First-principles data

| formula | symmetry | case | method | remark | formation energy E_f [eV] |
|---|---|---|---|---|---|
| V2MoCr | Fm-3m, no. 225 | neutral vanadium-on-molybdenum antisite, 32-atom cell, from the pure elements | DFT-LDA | doubtful: it includes the strain energy of another functional's geometry | 0.31 |
| V2AuS4 | Imm2, no. 44 | Au_S[0] defect (3-fold site), 35-atom cell, from the pure elements | MACE-MPA-0 (machine-learned potential) | - | 2.18 |
| Pb3Hf2SnO9 | P3m1, no. 156 | V_Hf[0] defect (site 1 of 2), 30-atom cell, from the pure elements | PET-OMat-S (machine-learned potential) | - | 15.18 |
| Cs3Au2I | P4/mmm, no. 123 | V_Au[0] defect, 24-atom cell, from the pure elements | MACE-MPA-0 (machine-learned potential) | - | 0.71 |
| VIr7 | Fm-3m | neutral Ir vacancy (next to 12 Ir), 32-atom cell, Ir-rich | r2SCAN meta-GGA | - | 1.97 |
| ordered InP0.5Sb0.5 | P-3m1, no. 164 | V_P[0] defect (site 1 of 2), 36-atom cell, from the pure elements | HSE06 hybrid DFT | doubtful: it includes the strain energy of another functional's geometry | 0.73 |
| Mg5Sc4 | I4/mmm, no. 139 | Sc_Mg[0] defect (next to 8 Mg and 4 Sc), 27-atom cell, Sc-rich | r2SCAN+rVV10 | - | 0.58 |
| Pd5CuSn2 | Pbam, no. 55 | Sn_Pd[0] defect (site 2 of 3), 32-atom cell, from the pure elements | DFT (PBEsol) | - | 1.31 |
| inverse spinel nickel aluminum oxide | Imma, no. 74 | V_Al[0] defect (6-fold site), 28-atom cell, from the pure elements | r2SCAN meta-GGA | doubtful: two programs disagree under PBEsol | 9.96 |
| clinopyroxene NaInGe2O6 | - | F_i[0] defect, 40-atom cell, from the pure elements | SevenNet-0+D3(BJ) (machine-learned potential) | - | -0.25 |
| ordered Mg0.5Zn0.5O | Cmmm, no. 65 | V_O[0] defect (site 3 of 4), 24-atom cell, from the pure elements | MACE-MPA-0 (machine-learned potential) | - | 5.28 |
| Co3PdNi3 | I4mm, no. 107 | Ni_Co[0] defect (site 1 of 3), 35-atom cell, from the pure elements | MACE-MPA-0 (machine-learned potential) | - | 0.05 |